Calculated properties

MgZnSiO4 (space group Cmc21) by LC-ωPBE → maximum zone-centre vibrational frequency of the computational cell 885.4 cm⁻¹
ordered NiAl0.75In1.25 (space group P-43m) by HISS → maximum zone-centre vibrational frequency of the computational cell 250.1 cm⁻¹, mixing energy relative to NiIn2 and NiAl2 in the Fm-3m structure 57.97 meV atom⁻¹
ordered SbSeBr0.5Cl0.5 (space group Pm) by rVV10 → maximum zone-centre vibrational frequency of the computational cell 204.9 cm⁻¹, mixing energy relative to SbSeCl and SbSeBr in the P3m1 structure 1.770 meV atom⁻¹
ordered Mg0.25Cd0.5Hg0.25Te (space group P-42m) by DFT-HSE06 → maximum zone-centre vibrational frequency of the computational cell 244.3 cm⁻¹, mixing energy relative to MgCd3Te4 and MgHg3Te4 in the P-43m structure 1.300 meV atom⁻¹
La3ScS (space group Pm-3m) by DFT-r2SCAN → maximum zone-centre vibrational frequency of the computational cell 322.9 cm⁻¹
RbP3 (space group I4/mcm) by r²SCAN+D3(BJ)-ATM → maximum zone-centre vibrational frequency of the computational cell 824.2 cm⁻¹
Pr2AlNiO6 (space group R-3) by PET-OMat-S (machine-learned potential) → maximum zone-centre vibrational frequency of the computational cell 623.1 cm⁻¹
In2Ga3AlP2As4 (space group P1) by DFT-HSE06 → maximum zone-centre vibrational frequency of the computational cell 396.9 cm⁻¹, mixing energy relative to Ga5AlP2As4 and In5AlP2As4 in the R3 structure 12.12 meV atom⁻¹
ordered InGaGeTe2.5Se0.5 (space group Amm2) by PET-MAD-S 1.6 (machine-learned potential) → maximum zone-centre vibrational frequency of the computational cell 184.0 cm⁻¹
NbCu (space group P2/m) by PET-OMat-S (machine-learned potential) → maximum zone-centre vibrational frequency of the computational cell 261.6 cm⁻¹
SrCd2AgZn (space group Fmm2) by MACE-MPA-0 (machine-learned potential) → maximum zone-centre vibrational frequency of the computational cell 153.4 cm⁻¹
Cs2Rb2AuIBr2 (space group Cmmm) by WC → maximum zone-centre vibrational frequency of the computational cell 89.72 cm⁻¹, mixing energy relative to Cs2Rb2AuBr3 and Cs2Rb2AuI3 in the Cmmm structure 7.479 meV atom⁻¹
Li3SbSe4 (space group I-42m) by DFT-HSE06 → maximum zone-centre vibrational frequency of the computational cell 348.6 cm⁻¹
ordered Ba0.5Sr0.5O (space group P4/mmm) by r²SCAN+D3(BJ) → maximum zone-centre vibrational frequency of the computational cell 384.0 cm⁻¹
Rb3Bi3Te2SSe3 (space group Cm) by DFT-PBEsol → maximum zone-centre vibrational frequency of the computational cell 192.3 cm⁻¹
ordered Mg0.5Zn0.5Hf0.5Ti0.5N2 (space group P2/m) by DFT-r2SCAN → maximum zone-centre vibrational frequency of the computational cell 702.7 cm⁻¹
RbIBr (space group C2/m) by DFT-r2SCAN → maximum zone-centre vibrational frequency of the computational cell 177.0 cm⁻¹
BeAg2GeTe4 (space group I-42m) by MACE-MPA-0 (machine-learned potential) → maximum zone-centre vibrational frequency of the computational cell 440.7 cm⁻¹
CsAuO2 (space group Cmcm) by DFT-r2SCAN → maximum zone-centre vibrational frequency of the computational cell 600.2 cm⁻¹
KAlO2 (space group I-42d) by DFT-PBEsol → maximum zone-centre vibrational frequency of the computational cell 832.0 cm⁻¹
AgPbBrCl2 (space group Pm) by DFT-PBEsol → maximum zone-centre vibrational frequency of the computational cell 215.2 cm⁻¹, mixing energy relative to AgPbBr3 and AgPbCl3 in the Pm structure -2.005 meV atom⁻¹
BaSrCaSiCl2 (space group Imm2) by PET-OMat-S (machine-learned potential) → maximum zone-centre vibrational frequency of the computational cell 263.4 cm⁻¹, mixing energy relative to Ba2SrSiCl2 and SrCa2SiCl2 in the Immm structure 16.48 meV atom⁻¹
ordered SrCaMg0.5Cd0.5AsSb (space group Cm) by DFT-HSE06 → maximum zone-centre vibrational frequency of the computational cell 265.7 cm⁻¹, mixing energy relative to SrCaMgAsSb and SrCaCdAsSb in the Cmc21 structure 0.200 meV atom⁻¹
Cs2RbAgF4 (space group Immm) by PET-MAD-S 1.6 (machine-learned potential) → maximum zone-centre vibrational frequency of the computational cell 300.4 cm⁻¹